DFT results

r2SCAN+rVV10 run on clean (100) surface of TiN, reaction [C4H7O]* + Mo(NtBu)2(NMe2)2 → NMe2* + [C4H7O]Mo(NtBu)2(NMe2)* (Mo(NtBu)2(NMe2)2 = bis(tert-butylimido)bis(dimethylamido)molybdenum) at a full inhibitor layer of butanal (bound by butanal → C4H7O* + ½ H2; 5.6 per nm²), less one molecule per cell,, A = 1.78 nm² per cell (remark: not checked against measurements; a product has no bond to the surface, and might desorb; other bonds change too) finished: energy of the adsorbed products relative to the separated reactants = -0.17 eV
r²SCAN run on antipolar orthorhombic (Pbca) Hf0.5Zr0.5O2 with La on 6.25% of the cation sites and compensating vacancies on 1.56% of the O sites, clamped to the polar phase's (001) plane at -3% biaxial strain, in its own lowest orientation, one quasi-random Hf15Zr15La2O63 cell (remark: not checked against measurements) finished: shortest edge length of the pseudo-cubic unit cell = 4.925 Å, intermediate pseudo-cubic cell parameter = 5.139 Å, longest pseudocubic lattice parameter = 5.329 Å
rev-vdW-DF2//r2SCAN+rVV10 run on dehydrated surface of amorphous SiO2 bearing strained, exposed Si centers and 1.4 free OH groups per square nanometer, SiCl4 adsorbed, A = 1.45 nm² per cell (remark: not checked against measurements; one patch of a glass that a learned potential made; the slab has a lower form) finished: molecular ΔE_ads (negative for binding) = -0.48 eV
HISS run on interstitial carbon near the 4H-SiC(11-20)/SiO2 interface, 0.9 Å into the 4H-SiC from interface 1, bonded to 1 C + 2 Si at charge +2, bonded to 1 C + 3 Si at charge -2 (remark: one site in one model; shallow levels aren't counted; a lower state of another sort isn't counted; the defect moves or rebonds away from this site) finished: q(EF = E_VBM), 4H-SiC = 2 e, stable defect charge in the n-type limit (EF = E_CBM) of 4H-SiC = 0.00 e
RPBE run on Mg at the Σ11 (332)[1-10] symmetric tilt grain boundary in bcc Mo, one solute atom per 0.93 nm² (remark: only its sign in r2SCAN was checked against measurements) finished: Rice-Wang change in work of separation per solute atom, solute at its most stable site on either fracture surface (negative if embrittling) = -1.42 eV
r2SCAN+rVV10 run on wurtzite GaN co-doped with Ca (8.33% of cation sites) and Ti (8.33% of cation sites), stress-free, single Ga40Ca4Ti4N48 special quasirandom structure, collective polarization reversal through the hexagonal-BN-like intermediate (remark: this method missed its lab check; real films switch at far lower fields) finished: Ec (intrinsic, max. path slope, forward) = 33.3 MV/cm, intrinsic coercive field from the maximum slope of the switching path, backward = 32.2 MV/cm
ωB97M-V//ωB97X-D3(BJ) run on dissociative ionization of gaseous RuFCl2 into RuCl2 + F⁺ + 2 e⁻ by electron impact (remark: not checked against measurements) finished: thermodynamic energy threshold E_thr at 0 K = 20.68 eV
harmonic transition-state theory on rev-vdW-DF2 run on chlorine transfer from adsorbed SiCl3CH3 to the Si-terminated HfSi(210) surface (b < c < a setting) to form adsorbed SiCl2CH3 (remark: this method missed its lab check on barriers) finished: log10 of the forward rate coefficient in s⁻¹ at 200 °C = 9.0, log10 of the forward rate coefficient in s⁻¹ at 300 °C = 9.6, log10 of the forward rate coefficient in s⁻¹ at 400 °C = 10.0, log10 of the reverse rate coefficient in s⁻¹ per surface site at 300 °C, for unit coverages of the reacting species = -6.8, log10 γ at 300 °C, γ = reaction probability per gas-surface collision = -0.9
r2SCAN+rVV10 run on amorphous HfO2 with 6.7 OH per nm², HfCl4 adsorbed on a full inhibitor layer of trimethoxy(phenyl)silane (bound by SiPh(OMe)3 + H* → SiC8H11O2* + CH4O; 2.5 per nm²), less one molecule per cell,, 1.19 nm² cell (remark: not checked against measurements; includes a rearrangement of the surface; one patch of a glass that a learned potential made; the reference layer relaxed to a lower form) finished: molecular ΔE_ads (negative for binding) = -2.51 eV
r2SCAN + Landauer transport run on asymmetrical tilt grain boundary Σ3 (77-5)/(-1 -1 11), rotation axis [1-10], in fcc Au (remark: this method missed its lab check) finished: ASR (area-specific resistance) = 0.212 fΩ m², mean electron reflection probability for incidence from the (77-5) grain = 14.6 %, mean electron reflection probability for incidence from the (-1 -1 11) grain = 16.4 %, Landauer G/A = 0.7297 ×10¹⁵ S/m²
LDA run on cation–anion co-doped tetragonal Hf0.5Zr0.5O2 (P42/nmc) with La on 6.25% of cation sites and F on 3.12% of anion sites, zero external stress, random alloy modelled by one Hf15Zr15La2O62F2 SQS (remark: not checked against measurements) finished: shortest edge length of the pseudo-cubic unit cell = 5.054 Å, intermediate pseudo-cubic cell parameter = 5.077 Å, longest pseudocubic lattice parameter = 5.133 Å
rev-vdW-DF2 run on CCCHCO adsorbed on Co(0001) finished: shortest adsorbate-to-substrate C–Co bond distance = 1.85 Å, shortest adsorbate-to-substrate O–Co bond distance = 1.99 Å, max. C-C bond length (adsorbate) = 1.44 Å, C–H bond length in the adsorbate = 1.10 Å, C–O bond length in the adsorbate = 1.29 Å